* orthorhombic MoPAs(010) (space group Cmc2<sub>1</sub>), 5.8 Å thick film: MACE-MPA-0 (machine-learned potential) E<sub>surf</sub> 0.76 J m-2